Computed values

Compound & Space group & Case & Functional & Remark & Result \\
\hline
Cs$_{2}$K$_{2}$ZnSb$_{2}$ & R$\bar{3}$m & neutral Sb on the Zn site (Sb$_{\mathrm{Zn}}$), 28-atom cell, from the pure elements & PET-OMat-S (machine-learned potential) & - & ΔE$_{f}$ 0.63 eV \\
K$_{2}$PbSeTe & P2$_{1}$/m & - & r²SCAN+D3(BJ) & doubtful: it includes the strain energy of another functional's geometry & formation energy from the elements -0.99 eV atom⁻¹ \\
CsCl-type PdIn & - & Cr substitutional on Pd (Cr$_{\mathrm{Pd}}$), 1 in 16 & DFT-LDA & doubtful: it includes the strain energy of another functional's geometry & substitution energy 2.55 eV \\
ordered Hf$_{0.5}$Zr$_{1.5}$C & P$\bar{3}$m1 & Si substitutional on C (Si$_{\mathrm{C}}$) (next to 6 Zr), 1 in 12 & r²SCAN & - & unit-cell edge length a 6.700 Å; lattice parameter c 5.417 Å; average nearest-neighbor distance at the 6-coordinate dopant site 2.533 Å; relative change in mean atomic volume 2.173 % \\